Simulation summary

W₄Te₇S (Pm, No. 6) | HSE06+D3(BJ) | computed band gap E_g: 0.00 eV
SnCdRbCsTe₄ (I222, No. 23) | HSE06 | computed band gap E_g: 1.71 eV
Ir₄LaB₄(001) slab (P4₂/n, No. 86), 4.0 Å film | HSE06 | computed band gap E_g: 0.00 eV
Rb2NiH4, (100) film, about 9 Å thick (on the ordered crystal's own axes) | HLE16 | computed band gap E_g: 2.06 eV